r2SCAN+U gives MnSeO3 (space group Pnma) a magnetic moment per atom of 0.0 μ_B/atom. r²SCAN predicts that chromium vanadium sulfide (Cr2V3S4) (space group Cm) has a magnetic moment per atom of 0.0 μ_B/atom. r2SCAN+U predicts that iron vanadium fluoride (FeVF7) (space group Imma) has a magnetic moment per atom of 0.0 μ_B/atom. r2SCAN+U gives hafnium vanadium oxide (HfVO3) (space group Pnma) a magnetic moment per atom of 0.0 μ_B/atom. r²SCAN predicts that Cu2Mo2O5 (space group R-3m) (remark: the magnetic order is undecided) has a magnetic moment per atom of 0.0 μ_B/atom. r2SCAN+rVV10 gives PdAs2S4 (space group C2/c) a magnetic moment per atom of 0.0 μ_B/atom. r2SCAN+U+rVV10 gives Zn2VO(PO4)2 (space group I4cm) a magnetic moment per atom of 0.0 μ_B/atom. r2SCAN+rVV10 predicts that TlSbSe2 (space group P21/m) has a magnetic moment per atom of 0.0 μ_B/atom. r²SCAN predicts that W2V3B4C3 (space group P-6m2) has a magnetic moment per atom of 0.0 μ_B/atom. r2SCAN+rVV10 predicts that BiGeS4 (space group P21/c) has a magnetic moment per atom of 0.0 μ_B/atom. r2SCAN+rVV10 gives Mg2WSe5 (space group P-1) a magnetic moment per atom of 0.0 μ_B/atom. r²SCAN predicts that niobium manganese carbide (Nb3Mn2C) (space group P4132) has a magnetic moment per atom of 0.0 μ_B/atom. r2SCAN+U gives titanium vanadium oxide (TiV2O5) (space group P-1) a magnetic moment per atom of 0.0 μ_B/atom. r²SCAN gives orthorhombic KCN (space group Pmmn) a magnetic moment per atom of 0.0 μ_B/atom. r²SCAN predicts that sodium iron nitride (NaFe4N4) (space group R-3m) has a magnetic moment per atom of 0.0 μ_B/atom. r²SCAN gives lithium niobium oxide (Li3NbO3) (space group Pmn21) a magnetic moment per atom of 0.0 μ_B/atom. r2SCAN+U gives Al2VSi2O8 (space group P-3) a magnetic moment per atom of 0.0 μ_B/atom. r2SCAN+rVV10 gives tin tungsten oxide (SnWO5) (space group P21/c) a magnetic moment per atom of 0.0 μ_B/atom. r²SCAN gives TaMn2Sr2Ba2SbO11F (space group I41) a magnetic moment per atom of 0.0 μ_B/atom. r2SCAN+rVV10 predicts that beryllium tin sulfide (Be4SnS4) (space group R3m) has a magnetic moment per atom of 0.0 μ_B/atom. r2SCAN+rVV10 predicts that AlTiS3 (space group P2/c) has a magnetic moment per atom of 0.0 μ_B/atom. r2SCAN+U gives Na3SrCrW2ReO12 (space group P2/c) a magnetic moment per atom of 0.0 μ_B/atom. r²SCAN gives BaAu2GeS4 (space group C2221) a magnetic moment per atom of 0.0 μ_B/atom. r2SCAN+rVV10 gives copper tin oxide (Cu2Sn2O5) (space group P42) a magnetic moment per atom of 0.0 μ_B/atom.